Computed values

r2SCAN meta-GGA gives Ca2FN (R-3m) a bulk modulus of 75 GPa.

Stillinger-Weber (force field) gives S3Se2TeZn6 (P31m) a bulk modulus of 81 GPa.

r2SCAN meta-GGA predicts that CdIrSr2 (Cm) has a bulk modulus of 24 GPa.

DFT (PBEsol) predicts that Cu2RuW (Amm2) has a bulk modulus of 249 GPa.

PET-OMat-S (machine-learned potential) predicts that GaAl2Bi3 (Imm2) has a bulk modulus of 36 GPa.

PET-OMat-S (machine-learned potential) gives CdGa2Ti (P4/mmm) a bulk modulus of 83 GPa.

PET-OMat-S (machine-learned potential) gives Hf3S4Zr5 (Cm) a bulk modulus of 126 GPa.

vdW-DF2 gives HgSnS2 (P4/mmm) a bulk modulus of 47 GPa.

SevenNet-l3i5 (machine-learned potential) gives SrRuFeB2 (I-4m2) a bulk modulus of 86 GPa.

PET-OMat-S (machine-learned potential) predicts that CdO4PbZn (Imma) has a bulk modulus of 114 GPa.

DFT (PBEsol) predicts that MgS2Sn (P3m1) has a bulk modulus of 51 GPa.

MACE-MPA-0 (machine-learned potential) predicts that Mg6S5Se (P-3m1) has a bulk modulus of 72 GPa.

DFT (PBEsol) gives Ir7Ru (P-6m2) a bulk modulus of 384 GPa.

PET-MAD-S 1.6 (machine-learned potential) gives MgCu2S2Se (I-4m2) a bulk modulus of 72 GPa.

PET-OMat-S (machine-learned potential) gives AgCuY (Cmcm) a bulk modulus of 76 GPa.

DFT (PBEsol) gives BaS3 (Cmcm) a bulk modulus of 24 GPa.